Relaxed structures from a DFT study of the reaction NH3(g) + H* → NH2* + H2(g) (exchange with a surface group; the two bonds swap partners) at a surface Si atom on H-covered 4H-SiC(11-20)

They can include metastable forms, forms that only their symmetry keeps from distorting, and reference structures, such as a clean host or a free molecule. Many lattices were held, and may come from another functional. Learned potentials proposed many of the starting structures, and made any amorphous part.

A slab (40 C, 35 H, 1 N and 40 Si atoms), relaxed in r2SCAN+rVV10 with the first 32 atoms held:
116
Lattice="10.6518 0 0 0 10.0684 0 0 0 25" pbc="T T F"
H 0.185 2.021 6
H 5.511 2.021 6
H 3.736 4.538 6
H 9.062 4.538 6
H 1.59 7.055 6
H 6.916 7.055 6
H 3.365 9.572 6
H 8.691 9.572 6
H 3.172 2.25 6.335
H 8.498 2.25 6.335
H 1.397 4.767 6.335
H 6.723 4.767 6.335
H 3.929 7.284 6.335
H 9.255 7.284 6.335
H 0.379 9.801 6.335
H 5.704 9.801 6.335
Si 2.663 0 7.217
Si 7.989 0 7.217
C 2.663 1.89 7.217
C 7.989 1.89 7.217
Si 0.888 2.517 7.217
Si 6.213 2.517 7.217
C 0.888 4.407 7.217
C 6.213 4.407 7.217
Si 4.438 5.034 7.217
Si 9.764 5.034 7.217
C 4.438 6.924 7.217
C 9.764 6.924 7.217
Si 0.888 7.551 7.217
Si 6.213 7.551 7.217
C 0.888 9.441 7.217
C 6.213 9.441 7.217
Si 5.317 0.005 8.737
Si 10.643 0.005 8.738
C 5.324 1.895 8.742
C 10.65 1.896 8.743
Si 3.554 2.522 8.738
Si 8.88 2.522 8.739
C 3.554 4.403 8.745
C 8.881 4.403 8.744
Si 1.784 5.038 8.738
Si 7.11 5.039 8.737
C 1.777 6.93 8.743
C 7.103 6.93 8.742
Si 3.546 7.556 8.738
Si 8.872 7.556 8.738
C 3.546 9.437 8.745
C 8.872 9.437 8.745
Si 2.657 0.004 10.277
Si 7.983 0.005 10.277
C 2.662 1.897 10.273
C 7.988 1.897 10.274
Si 0.889 2.521 10.277
Si 6.215 2.521 10.276
C 0.892 4.408 10.273
C 6.218 4.408 10.271
Si 4.444 5.038 10.277
Si 9.769 5.038 10.278
C 4.438 6.931 10.274
C 9.764 6.931 10.273
Si 0.885 7.555 10.276
Si 6.211 7.555 10.276
C 0.883 9.442 10.273
C 6.209 9.442 10.272
Si 5.319 0.006 11.806
Si 10.643 0.006 11.807
C 5.322 1.893 11.809
C 10.646 1.895 11.813
Si 3.556 2.525 11.807
Si 8.878 2.526 11.81
C 3.552 4.407 11.815
C 8.878 4.407 11.814
Si 1.782 5.039 11.809
Si 7.108 5.037 11.808
C 1.78 6.928 11.812
C 7.105 6.928 11.812
Si 3.547 7.559 11.808
Si 8.873 7.56 11.808
C 3.549 9.441 11.815
C 8.874 9.442 11.815
Si 2.656 0.019 13.335
Si 7.981 0.02 13.336
C 2.643 1.89 13.315
C 7.967 1.891 13.318
Si 0.891 2.529 13.332
Si 6.216 2.53 13.332
C 0.862 4.391 13.309
C 6.189 4.389 13.305
Si 4.451 5.051 13.334
Si 9.767 5.05 13.339
C 4.458 6.923 13.316
C 9.784 6.924 13.314
Si 0.883 7.562 13.331
Si 6.21 7.56 13.332
C 0.912 9.424 13.309
C 6.238 9.423 13.309
H 3.153 2.261 14.214
H 8.46 2.272 14.223
H 1.378 4.737 14.217
H 6.71 4.702 14.222
H 3.949 7.293 14.215
H 9.275 7.296 14.214
H 0.395 9.771 14.216
H 5.72 9.77 14.215
H 5.506 2.043 14.553
H 0.203 2.062 14.574
H 3.768 4.587 14.582
H 9.083 4.586 14.578
H 1.57 7.094 14.573
H 6.896 7.091 14.575
H 3.34 9.623 14.579
H 8.666 9.619 14.578
H 5.796 3.847 16.521
N 6.79 3.647 16.573
H 6.874 2.717 16.969
H 7.184 4.291 17.251

A slab (40 C, 35 H, 1 N and 40 Si atoms), relaxed in r2SCAN+rVV10 with the first 32 atoms held:
116
Lattice="10.6518 0 0 0 10.0684 0 0 0 25" pbc="T T F"
H 0.185 2.021 6
H 5.511 2.021 6
H 3.736 4.538 6
H 9.062 4.538 6
H 1.59 7.055 6
H 6.916 7.055 6
H 3.365 9.572 6
H 8.691 9.572 6
H 3.172 2.25 6.335
H 8.498 2.25 6.335
H 1.397 4.767 6.335
H 6.723 4.767 6.335
H 3.929 7.284 6.335
H 9.255 7.284 6.335
H 0.379 9.801 6.335
H 5.704 9.801 6.335
Si 2.663 0 7.217
Si 7.989 0 7.217
C 2.663 1.89 7.217
C 7.989 1.89 7.217
Si 0.888 2.517 7.217
Si 6.213 2.517 7.217
C 0.888 4.407 7.217
C 6.213 4.407 7.217
Si 4.438 5.034 7.217
Si 9.764 5.034 7.217
C 4.438 6.924 7.217
C 9.764 6.924 7.217
Si 0.888 7.551 7.217
Si 6.213 7.551 7.217
C 0.888 9.441 7.217
C 6.213 9.441 7.217
Si 5.316 0.005 8.737
Si 10.643 0.004 8.737
C 5.323 1.895 8.742
C 10.65 1.895 8.742
Si 3.554 2.523 8.74
Si 8.88 2.522 8.738
C 3.556 4.404 8.75
C 8.881 4.403 8.745
Si 1.785 5.038 8.739
Si 7.11 5.039 8.738
C 1.777 6.929 8.742
C 7.103 6.929 8.742
Si 3.546 7.555 8.738
Si 8.872 7.556 8.738
C 3.546 9.437 8.744
C 8.872 9.437 8.744
Si 2.657 0.007 10.276
Si 7.982 0.003 10.276
C 2.664 1.9 10.276
C 7.987 1.896 10.272
Si 0.891 2.521 10.276
Si 6.214 2.521 10.275
C 0.896 4.407 10.274
C 6.216 4.407 10.271
Si 4.442 5.037 10.29
Si 9.772 5.037 10.277
C 4.437 6.93 10.271
C 9.764 6.93 10.272
Si 0.885 7.554 10.275
Si 6.21 7.554 10.275
C 0.883 9.441 10.271
C 6.208 9.441 10.271
Si 5.317 0.005 11.807
Si 10.643 0.002 11.805
C 5.321 1.893 11.812
C 10.645 1.89 11.808
Si 3.554 2.53 11.815
Si 8.88 2.524 11.804
C 3.561 4.412 11.847
C 8.877 4.405 11.811
Si 1.786 5.035 11.815
Si 7.109 5.037 11.802
C 1.778 6.926 11.812
C 7.105 6.926 11.81
Si 3.545 7.561 11.802
Si 8.871 7.557 11.805
C 3.547 9.441 11.811
C 8.874 9.439 11.813
Si 2.653 0.014 13.333
Si 7.983 0.016 13.335
C 2.636 1.88 13.311
C 7.972 1.888 13.314
Si 0.888 2.523 13.327
Si 6.223 2.528 13.324
C 0.851 4.383 13.304
C 6.195 4.388 13.305
Si 9.765 5.048 13.334
C 4.456 6.931 13.304
C 9.78 6.92 13.313
Si 0.88 7.557 13.328
Si 6.208 7.562 13.328
C 0.909 9.417 13.308
C 6.239 9.424 13.307
Si 4.463 5.066 13.383
H 3.126 2.269 14.21
H 8.483 2.261 14.212
H 1.378 4.708 14.21
H 6.724 4.731 14.206
H 3.958 7.315 14.206
H 9.271 7.293 14.212
H 0.394 9.765 14.216
H 5.722 9.767 14.216
H 0.199 2.05 14.566
H 5.535 2.059 14.569
H 9.079 4.588 14.578
H 1.565 7.083 14.572
H 6.889 7.089 14.571
H 3.339 9.613 14.573
H 8.667 9.621 14.577
N 3.798 4.612 14.907
H 4.255 3.923 15.485
H 3.267 5.266 15.462
H 1.221 3.787 16.734
H 0.815 4.412 16.757

A slab (40 C, 35 H, 1 N and 40 Si atoms), relaxed in r2SCAN+rVV10 with the first 32 atoms held:
116
Lattice="10.6518 0 0 0 10.0684 0 0 0 25" pbc="T T F"
H 0.185 2.021 6
H 5.511 2.021 6
H 3.736 4.538 6
H 9.062 4.538 6
H 1.59 7.055 6
H 6.916 7.055 6
H 3.365 9.572 6
H 8.691 9.572 6
H 3.172 2.25 6.335
H 8.498 2.25 6.335
H 1.397 4.767 6.335
H 6.723 4.767 6.335
H 3.929 7.284 6.335
H 9.255 7.284 6.335
H 0.379 9.801 6.335
H 5.704 9.801 6.335
Si 2.663 0 7.217
Si 7.989 0 7.217
C 2.663 1.89 7.217
C 7.989 1.89 7.217
Si 0.888 2.517 7.217
Si 6.213 2.517 7.217
C 0.888 4.407 7.217
C 6.213 4.407 7.217
Si 4.438 5.034 7.217
Si 9.764 5.034 7.217
C 4.438 6.924 7.217
C 9.764 6.924 7.217
Si 0.888 7.551 7.217
Si 6.213 7.551 7.217
C 0.888 9.441 7.217
C 6.213 9.441 7.217
Si 5.317 0.004 8.738
Si 10.643 0.004 8.738
C 5.324 1.895 8.743
C 10.65 1.895 8.743
Si 3.555 2.522 8.738
Si 8.881 2.522 8.738
C 3.555 4.403 8.744
C 8.881 4.403 8.745
Si 1.785 5.039 8.738
Si 7.11 5.039 8.738
C 1.777 6.93 8.743
C 7.103 6.93 8.742
Si 3.547 7.556 8.738
Si 8.872 7.556 8.738
C 3.546 9.437 8.745
C 8.872 9.437 8.745
Si 2.658 0.004 10.277
Si 7.983 0.004 10.277
C 2.663 1.896 10.273
C 7.989 1.897 10.273
Si 0.891 2.521 10.276
Si 6.216 2.521 10.277
C 0.892 4.408 10.273
C 6.218 4.407 10.273
Si 4.444 5.039 10.277
Si 9.77 5.039 10.277
C 4.438 6.931 10.273
C 9.765 6.931 10.273
Si 0.885 7.555 10.276
Si 6.211 7.555 10.277
C 0.884 9.441 10.272
C 6.209 9.442 10.273
Si 5.318 0.003 11.81
Si 10.643 0.005 11.807
C 5.322 1.893 11.813
C 10.648 1.894 11.812
Si 3.556 2.525 11.807
Si 8.88 2.525 11.808
C 3.552 4.406 11.814
C 8.878 4.406 11.814
Si 1.783 5.039 11.808
Si 7.109 5.04 11.808
C 1.779 6.927 11.812
C 7.106 6.927 11.811
Si 3.549 7.558 11.81
Si 8.871 7.559 11.806
C 3.549 9.44 11.814
C 8.874 9.441 11.814
Si 2.657 0.016 13.336
Si 7.98 0.016 13.337
C 2.644 1.889 13.315
C 7.97 1.889 13.316
Si 0.893 2.527 13.331
Si 6.218 2.526 13.333
C 0.862 4.389 13.31
C 6.189 4.388 13.309
Si 4.447 5.056 13.334
Si 9.77 5.052 13.335
C 4.458 6.923 13.311
C 9.783 6.924 13.314
Si 0.882 7.562 13.328
Si 6.208 7.557 13.335
C 0.912 9.424 13.309
C 6.238 9.421 13.311
H 3.155 2.259 14.214
H 8.479 2.259 14.215
H 1.378 4.736 14.218
H 6.703 4.737 14.217
H 3.987 7.286 14.235
H 9.272 7.295 14.212
H 0.394 9.77 14.215
H 5.721 9.757 14.222
H 0.207 2.057 14.573
H 5.531 2.057 14.574
H 3.758 4.584 14.573
H 9.086 4.588 14.578
H 1.567 7.092 14.572
H 6.901 7.085 14.569
H 3.342 9.62 14.578
H 8.668 9.621 14.578
H 3.517 6.113 16.557
H 2.892 7.611 16.634
N 3.762 7.091 16.677
H 4.119 7.19 17.622

A slab (40 C, 33 H, 1 N and 40 Si atoms), relaxed in r2SCAN+rVV10 with the first 32 atoms held:
114
Lattice="10.6518 0 0 0 10.0684 0 0 0 25" pbc="T T F"
H 0.185 2.021 6
H 5.511 2.021 6
H 3.736 4.538 6
H 9.062 4.538 6
H 1.59 7.055 6
H 6.916 7.055 6
H 3.365 9.572 6
H 8.691 9.572 6
H 3.172 2.25 6.335
H 8.498 2.25 6.335
H 1.397 4.767 6.335
H 6.723 4.767 6.335
H 3.929 7.284 6.335
H 9.255 7.284 6.335
H 0.379 9.801 6.335
H 5.704 9.801 6.335
Si 2.663 0 7.217
Si 7.989 0 7.217
C 2.663 1.89 7.217
C 7.989 1.89 7.217
Si 0.888 2.517 7.217
Si 6.213 2.517 7.217
C 0.888 4.407 7.217
C 6.213 4.407 7.217
Si 4.438 5.034 7.217
Si 9.764 5.034 7.217
C 4.438 6.924 7.217
C 9.764 6.924 7.217
Si 0.888 7.551 7.217
Si 6.213 7.551 7.217
C 0.888 9.441 7.217
C 6.213 9.441 7.217
Si 5.316 0.004 8.737
Si 10.643 0.004 8.737
C 5.323 1.895 8.742
C 10.65 1.895 8.742
Si 3.554 2.523 8.739
Si 8.881 2.522 8.738
C 3.555 4.404 8.75
C 8.881 4.403 8.745
Si 1.785 5.038 8.739
Si 7.11 5.039 8.737
C 1.777 6.929 8.742
C 7.103 6.93 8.742
Si 3.546 7.555 8.737
Si 8.872 7.556 8.738
C 3.546 9.437 8.744
C 8.872 9.437 8.744
Si 2.658 0.006 10.276
Si 7.982 0.004 10.275
C 2.665 1.899 10.275
C 7.987 1.897 10.272
Si 0.891 2.521 10.276
Si 6.214 2.521 10.274
C 0.895 4.408 10.275
C 6.216 4.407 10.27
Si 4.442 5.037 10.29
Si 9.772 5.038 10.276
C 4.438 6.93 10.271
C 9.764 6.931 10.272
Si 0.885 7.554 10.275
Si 6.21 7.554 10.275
C 0.884 9.441 10.271
C 6.208 9.441 10.271
Si 5.317 0.004 11.806
Si 10.643 0.003 11.804
C 5.322 1.893 11.811
C 10.645 1.89 11.808
Si 3.554 2.53 11.814
Si 8.881 2.524 11.804
C 3.561 4.412 11.847
C 8.877 4.405 11.81
Si 1.786 5.036 11.816
Si 7.109 5.037 11.801
C 1.779 6.926 11.811
C 7.105 6.926 11.809
Si 3.546 7.56 11.801
Si 8.872 7.558 11.805
C 3.548 9.44 11.811
C 8.873 9.439 11.812
Si 2.653 0.014 13.332
Si 7.983 0.017 13.334
C 2.637 1.881 13.31
C 7.972 1.889 13.313
Si 0.889 2.524 13.326
Si 6.223 2.528 13.323
C 0.852 4.385 13.305
C 6.196 4.388 13.303
Si 9.766 5.049 13.333
C 4.456 6.931 13.304
C 9.781 6.922 13.313
Si 0.88 7.558 13.327
Si 6.209 7.562 13.327
C 0.909 9.419 13.307
C 6.239 9.424 13.307
Si 4.464 5.066 13.382
H 3.127 2.267 14.211
H 8.482 2.261 14.212
H 1.38 4.708 14.212
H 6.724 4.732 14.205
H 3.959 7.317 14.205
H 9.271 7.294 14.211
H 0.393 9.767 14.214
H 5.722 9.767 14.215
H 0.201 2.053 14.567
H 5.537 2.059 14.569
H 9.076 4.588 14.574
H 1.568 7.088 14.571
H 6.89 7.09 14.57
H 3.338 9.616 14.574
H 8.666 9.621 14.576
N 3.791 4.617 14.906
H 4.231 3.907 15.471
H 3.314 5.298 15.476
